First-principles data

rev-vdW-DF2 gives the overall deposition reaction WOF<sub>4</sub>(g) + 2 H<sub>2</sub>O(g) → W(s) + 3/2 O<sub>2</sub>(g) + 4 HF(g) (remark: this method missed its lab check, putting depositions too far uphill) an electronic contribution to the reaction energy of 9.35 eV, a ΔG<sub>rxn</sub> (200 °C, each gas at 1 bar) of 7.63 eV, a ΔG<sub>rxn</sub> (300 °C, each gas at 1 bar) of 7.30 eV and a ΔG<sub>rxn</sub> (400 °C, each gas at 1 bar) of 6.97 eV.

rev-vdW-DF2 predicts that the reaction Cu(hfac)(vtms)(g) + 2 Al(C2H5)3(g) → CuAl(s) + Al(C2H5)2(hfac)(g) + vtms(g) + 2 C2H4(g) + 2 C2H6(g) (hfac: hexafluoroacetylacetonate, vtms: vinyltrimethylsilane, SiC5H12) (remark: this method missed its lab check, putting depositions too far uphill) has an electronic contribution to the reaction energy of -2.18 eV, a ΔG<sub>rxn</sub> (200 °C, each gas at 1 bar) of -4.04 eV, a ΔG<sub>rxn</sub> (300 °C, each gas at 1 bar) of -4.41 eV and a ΔG<sub>rxn</sub> (400 °C, each gas at 1 bar) of -4.76 eV.

r²SCAN+rVV10//rev-vdW-DF2 predicts that the reaction 1/11 Mo5Si3(s) + MoI4(g) → 16/11 MoI2(s) + 3/11 SiI4(g) (remark: this method missed its lab check, putting depositions too far uphill) has an electronic contribution to the reaction energy of -1.99 eV, a ΔG<sub>rxn</sub> (200 °C, each gas at 1 bar) of -1.08 eV, a ΔG<sub>rxn</sub> (300 °C, each gas at 1 bar) of -0.91 eV and a ΔG<sub>rxn</sub> (400 °C, each gas at 1 bar) of -0.73 eV.

RPBE//rev-vdW-DF2 gives the reaction 9 Cu(P(CH3)3)(acac)(g) + 13 Al(CH3)3(g) → Cu9Al4(s) + 9 Al(acac)(CH3)2(g) + 9 P(CH3)3(g) + 21 CH3(g) (acac: acetylacetonate) (remark: this method missed its lab check, putting depositions too far uphill) an electronic contribution to the reaction energy of 14.34 eV, a ΔG<sub>rxn</sub> (200 °C, each gas at 1 bar) of 2.97 eV, a ΔG<sub>rxn</sub> (300 °C, each gas at 1 bar) of 1.01 eV and a ΔG<sub>rxn</sub> (400 °C, each gas at 1 bar) of -0.93 eV.

optB88-vdW//rev-vdW-DF2 predicts that the reaction Ni(iPr-dad)2(g) → Ni(s) + 8 C(s) + 2 N2(g) + 8 CH4(g) (iPr-dad: 1,4-diisopropyl-1,4-diazabutadiene) (remark: this method missed its lab check, putting depositions too far uphill) has an electronic contribution to the reaction energy of -4.61 eV, a ΔG<sub>rxn</sub> (200 °C, each gas at 1 bar) of -11.37 eV, a ΔG<sub>rxn</sub> (300 °C, each gas at 1 bar) of -12.62 eV and a ΔG<sub>rxn</sub> (400 °C, each gas at 1 bar) of -13.84 eV.

optB88-vdW//rev-vdW-DF2 gives the reaction Ni(Me-amd)2(g) + 4 Zn(C2H5)2(g) → Ni(s) + 4 Zn(g) + 10 C2H4(g) + 4 HCN(g) + 7 H2(g) (Me-amd: N,N'-dimethylacetamidinate) (remark: this method missed its lab check, putting depositions too far uphill) an electronic contribution to the reaction energy of 14.72 eV, a ΔG<sub>rxn</sub> (200 °C, each gas at 1 bar) of -0.12 eV, a ΔG<sub>rxn</sub> (300 °C, each gas at 1 bar) of -2.75 eV and a ΔG<sub>rxn</sub> (400 °C, each gas at 1 bar) of -5.38 eV.

RPBE//rev-vdW-DF2 gives the reaction Rh(CH2CHCH2)(CO)2(g) + 4 O2(g) → Rh(s) + 5 CO2(g) + 5/2 H2(g) (remark: this method missed its lab check, putting depositions too far uphill) an electronic contribution to the reaction energy of -16.51 eV, a ΔG<sub>rxn</sub> (200 °C, each gas at 1 bar) of -17.83 eV, a ΔG<sub>rxn</sub> (300 °C, each gas at 1 bar) of -18.04 eV and a ΔG<sub>rxn</sub> (400 °C, each gas at 1 bar) of -18.26 eV.

RPBE//rev-vdW-DF2 predicts that the reaction Ti(N(CH3)2)3Cp(g) + 5/2 SiH2Cl2(g) → TiSi2(s) + CpH(g) + 3 CH3NCH2(g) + 1/2 SiCl2(g) + 3/2 H2(g) + 4 HCl(g) (remark: this method missed its lab check, putting depositions too far uphill) has an electronic contribution to the reaction energy of 6.58 eV, a ΔG<sub>rxn</sub> (200 °C, each gas at 1 bar) of 1.64 eV, a ΔG<sub>rxn</sub> (300 °C, each gas at 1 bar) of 0.74 eV and a ΔG<sub>rxn</sub> (400 °C, each gas at 1 bar) of -0.17 eV.

r²SCAN+rVV10//rev-vdW-DF2 gives the net deposition reaction MoBr<sub>4</sub> (g) + 3⁄2 H<sub>2</sub> (g) -> Mo (s) + 1⁄2 Br<sub>2</sub> (g) + 3 HBr (g) (remark: this method missed its lab check, putting depositions too far uphill) an electronic contribution to the reaction energy of 1.75 eV, a ΔG<sub>rxn</sub> (200 °C, each gas at 1 bar) of 1.14 eV, a ΔG<sub>rxn</sub> (300 °C, each gas at 1 bar) of 1.02 eV and a ΔG<sub>rxn</sub> (400 °C, each gas at 1 bar) of 0.91 eV.

rev-vdW-DF2 gives the reaction Mo((CH3)3CN)2(N(CH3)2)2(g) + 4 Si2Cl6(g) → MoSi2(s) + 6 SiCl4(g) + 2 CH3C(CH2)CH3(g) + 2 CH3NCH2(g) + 2 H2(g) + N2(g) (remark: this method missed its lab check, putting depositions too far uphill) an electronic contribution to the reaction energy of 2.20 eV, a ΔG<sub>rxn</sub> (200 °C, each gas at 1 bar) of -3.81 eV, a ΔG<sub>rxn</sub> (300 °C, each gas at 1 bar) of -4.88 eV and a ΔG<sub>rxn</sub> (400 °C, each gas at 1 bar) of -5.94 eV.

optB88-vdW//rev-vdW-DF2 gives the overall deposition reaction PtF<sub>6</sub>(g) + 3 (CH<sub>3</sub>)<sub>3</sub>CNH<sub>2</sub>(g) → Pt(s) + 3 CH<sub>3</sub>C(CH<sub>2</sub>)NH<sub>2</sub>(g) + 3/2 C<sub>2</sub>H<sub>4</sub>(g) + 6 HF(g) (remark: this method missed its lab check, putting depositions too far uphill) an electronic contribution to the reaction energy of -2.94 eV, a ΔG<sub>rxn</sub> (200 °C, each gas at 1 bar) of -8.08 eV, a ΔG<sub>rxn</sub> (300 °C, each gas at 1 bar) of -9.06 eV and a ΔG<sub>rxn</sub> (400 °C, each gas at 1 bar) of -10.04 eV.

r²SCAN+rVV10//rev-vdW-DF2 predicts that the reaction 1/2 [RuCl2(CO)3]2(g) + 5/3 Al(C2H5)3(g) → RuAl(s) + 2/3 AlCl3(g) + 5 C2H4(g) + 3 CO(g) + 5/2 H2(g) (remark: this method missed its lab check, putting depositions too far uphill) has an electronic contribution to the reaction energy of 4.94 eV, a ΔG<sub>rxn</sub> (200 °C, each gas at 1 bar) of -1.74 eV, a ΔG<sub>rxn</sub> (300 °C, each gas at 1 bar) of -2.95 eV and a ΔG<sub>rxn</sub> (400 °C, each gas at 1 bar) of -4.13 eV.